| crystal | symmetry | theory | V/N [Å³ per atom] |
|---|---|---|---|
| Ga2CuAsTe2 | I-4m2, tetragonal | r²SCAN+rVV10 | 25.4 |
| BaZn intermetallic | Pnma, orthorhombic | r²SCAN | 34.8 |